ωB97X-D3(BJ) gives gaseous Mo(NtBu)F2⁺ (doublet, cation of: (tert-butylimido)difluoromolybdenum) a Hirshfeld charge q(Mo) of 1.11 e, a Hirshfeld charge of the tert-butylimido group of 0.24 e, a Hirshfeld net atomic charge on each fluorine of -0.18 e, a spin population (Hirshfeld) of the molybdenum atom of 1.00, a Hirshfeld spin population (Nα − Nβ) of the tBuN moiety of -0.06 and a Hirshfeld spin on each F of 0.03.

ωB97X-D3(BJ) predicts that gaseous MoCl3I (name: trichloroiodomolybdenum) has a Hirshfeld charge q(Mo) of 0.54 e, a Hirshfeld net atomic charge on each chlorine of -0.15 e, a Hirshfeld charge q(I) of -0.08 e, a spin population (Hirshfeld) of the molybdenum atom of 1.54, a Hirshfeld spin on each Cl of 0.11 and a spin population (Hirshfeld) of the iodine atom of 0.13.

ωB97X-D3(BJ) predicts that gaseous MoCl3(NEtMe) (name: trichloro(ethylmethylamido)molybdenum) has a Hirshfeld charge q(Mo) of 0.61 e, a lowest Cl Hirshfeld atomic charge of -0.23 e, a max. Hirshfeld charge on one Cl atom of -0.22 e, a Hirshfeld partial charge on the ethylmethylamino group of 0.08 e, a spin population (Hirshfeld) of the molybdenum atom of 1.60 and a lowest Hirshfeld spin population among the chlorine atoms of 0.09.

ωB97X-D3(BJ) gives gaseous Mo(CO)(PF3) (name: carbonyl(trifluorophosphine)molybdenum) (remark: a ground state's spin is unsure) a Hirshfeld charge q(Mo) of 0.34 e, a Hirshfeld charge of the carbonyl ligand of -0.22 e, a Hirshfeld partial charge on PF₃ of -0.13 e, a spin population (Hirshfeld) of the molybdenum atom of 1.83, a carbonyl ligand Hirshfeld spin population of 0.09 and a Hirshfeld spin population on the trifluorophosphine ligand of 0.08.